{"formula": "monoclinic ZrO2", "sg": "P21/c", "case": "Ga on Zr's site next to N on O's site, charge -1, spin 1/2, on the O site with 3 Zr at a mean 2.09 Å, about C1 symmetry, nucleus: Zr with 6 O at 2.05 to 2.30 Å and 1 N at 2.21 Å, 2.21 Å from the atom with the most spin", "xc": "hybrid DFT (HSE06)", "remark": "this charge is never the stable one; the isotropic part is numerically unsure by about 3 MHz; the isotropic part lacks core polarization", "⁹¹Zr isotropic hyperfine coupling constant [MHz]": 13.6}
{"formula": "HZO", "sg": "Pc", "case": "W_Hf-V_Zr pair, polar orthorhombic phase, Hf and Zr in alternate (001) planes, charge -1, spin 1/2, about C1 symmetry, nucleus: Zr with 7 O at 2.04 to 2.31 Å, 3.22 Å from the atom with the most spin", "xc": "r2SCAN on HSE06 geometries", "remark": "this charge is never the stable one; the isotropic part is numerically unsure by about 3 MHz; the isotropic part lacks core polarization; in a test radical the isotropic part was over 25% off the all-electron value", "⁹¹Zr isotropic hyperfine coupling constant [MHz]": 1.99}